First-principles data

- a-InGaZnO4 (low density, 5.53 g/cc), Zn atom (bonded to 4 O at 1.89 to 2.31 Å), no defects, quench #4: HSE06 on r2SCAN geometries (remark: such values missed their lab check; a learned potential made the glass) quadrupole coupling C_Q of ⁶⁷Zn 37.9 MHz